DFT results

r2SCAN on HSE06 geometries run on α-aluminum oxide, La-vacancy pair (La_Al–V_O), charge -1, spin 1/2, about C1 symmetry, nucleus: Al with 5 O at 1.85 to 2.08 Å, 2.85 Å from the atom with the most spin finished: aluminum-27 nuclear quadrupole coupling eQV_zz/h = -12.1 MHz, Voronoi atomic spin population ρ = 0.091 electrons
HISS run on diamond-cubic germanium, Bi-P pair (Bi_Ge–P_Ge), total magnetic moment 0 μB for q = +2 and 1 μB for q = +1 (remark: one charge is never the lowest (negative U); the pair isn't bound at some charges; from an extrapolated curve; such barriers missed their lab check, and real ones can be far lower) finished: classical barrier for electron capture at charge state +2 (configuration-coordinate diagram) = 0.31 eV, electron capture barrier from Marcus theory (initial charge state +2) = 0.13 eV, nonradiative hole capture barrier in the Marcus approximation, charge state +1 before capture = 0.08 eV